First-principles data

| compound | space group | system | method | surface formation energy [J/m²] |
|---|---|---|---|---|
| Al7Ti8SbN16 | P-1 | (100) surface | DFT (r2SCAN) | 1.11 |
| BCdGaO4 | I-4, #82 | (103)-oriented surface | DFT (r2SCAN) | 1.22 |
| Sr2Te | R-3m, #166 | (0001)-oriented surface | r2SCAN+rVV10 | 0.54 |
| Mg4Mn5O18Te3 | P-1, #2 | (10-2)-oriented surface | r2SCAN+U | 1.14 |
| Zr2Pd3Cd | P4mm | (001) surface | DFT (r2SCAN) | 1.49 |
| AgScSe2 | P-3m1, #164 | (10-12)-oriented surface | DFT (r2SCAN) | 0.35 |
| CuIn3Sc5 | P63/mcm, #193 | (10-11)-oriented surface | r2SCAN+rVV10 | 1.46 |
| AlFeGa4 | I4/mcm, #140 | (100)-oriented surface | DFT (r2SCAN) | 1.05 |